Computed values

| Crystal | Symmetry | Functional | Remark | Enthalpy of formation [eV atom⁻¹] |
|---|---|---|---|---|
| Cu2 Hf1 S3 | C2/m, monoclinic | GGA-PBEsol | - | -0.9 |
| YTiCu6 | Pmm2 | GGA-PBEsol | - | -0.1 |
| Hf1 Mg1 O5 Ti1 | Cmc2_1, orthorhombic | SevenNet-0 (machine-learned potential) | - | -3.2 |
| Al2 Ga1 Ni4 Y1 | R-3m, rhombohedral | DFT-LDA | doubtful: it includes the strain energy of another functional's geometry | -0.5 |
| Ag3 Fr1 S2 | P-3m1, trigonal | PET-MAD-S 1.6 (machine-learned potential) | doubtful: it relaxed to a cell whose proportions differ from the given one's by over 8% | -0.5 |
| Nb5 Ni9 Ti1 | Cm, monoclinic | r²SCAN | - | -0.1 |
| Mg3 Si2 | P4_32_12, tetragonal | PET-MAD-S 1.6 (machine-learned potential) | - | 0.0 |
| ordered Sr0.5Ca2.5Sn5 | Amm2, orthorhombic | SevenNet-0 (machine-learned potential) | - | -0.6 |
| Ba1 S3 Sr2 | C2/c, monoclinic | DFT-LDA | doubtful: it includes the strain energy of another functional's geometry | -2.3 |
| KRhTe2 | P-3m1 | TM | doubtful: it includes the strain energy of another functional's geometry | -0.7 |
| FrSnAs | P63mc | HSE | doubtful: it includes the strain energy of another functional's geometry | -0.4 |
| AgVF6 | C2/m | r²SCAN | doubtful: it includes the strain energy of another functional's geometry | -2.5 |
| H2 S1 Se3 V2 | Pm, monoclinic | DFT-LDA | doubtful: it includes the strain energy of another functional's geometry | -0.7 |
| Y3Pt2AuZn3 | P-62m | r²SCAN | - | -0.9 |
| Co4 Fe3 Pd3 | P3m1, trigonal | SevenNet-0 (machine-learned potential) | - | 0.1 |
| Al2 As3 Ga1 In3 Sb3 | P31m, trigonal | GGA-PBEsol | - | -0.2 |
| Cr1 In2 S2 Se2 | Imma, orthorhombic | GGA-PBEsol | - | -0.5 |
| As4 Sc5 Se1 | I4/m, tetragonal | DFT-LDA | doubtful: it includes the strain energy of another functional's geometry | -1.6 |
| Fe3As | P63/mmc | GGA-PBEsol | - | 0.0 |
| Cd4 Mn1 S4 Se1 | I-4, tetragonal | HSE | - | -0.9 |
| CsRbNbVN4 | F-43m | PET-OMAD-S (machine-learned potential) | - | -0.9 |
| Cu1 In1 Pd2 | I4/mmm, tetragonal | PET-OMat-S (machine-learned potential) | - | -0.4 |
| Ba6NiAu | P-31c | MACE-MPA-0 (machine-learned potential) | - | -0.2 |
| Y2Pt2Pd4B | I4/mmm | GGA-PBEsol | - | -0.9 |
| Ba2 Mg6 Si3 | P-62m, hexagonal | r²SCAN | - | -0.3 |
| Ag2 Ni6 Pb11 Sn1 | Pm, monoclinic | HSE | - | 0.1 |
| Ag1 Au1 Br6 Cs2 | I4/mmm, tetragonal | GGA-PBEsol | - | -1.1 |
| Cu1 Ni4 Se8 | F-43m, cubic | r²SCAN+rVV10 | - | -0.3 |
| ZrNbAlC | P-6m2 | r²SCAN | - | -0.7 |
| Se8 Sn2 Ti1 Zr1 | P2, monoclinic | rev-vdW-DF2 | - | -0.7 |
| Ag1 La1 Se1 Te1 | P2_1/c, monoclinic | DFT-LDA | doubtful: it includes the strain energy of another functional's geometry | -1.2 |
| Nb1 Si6 Ta1 W1 | Fmm2, orthorhombic | HSE | doubtful: it includes the strain energy of another functional's geometry | -0.4 |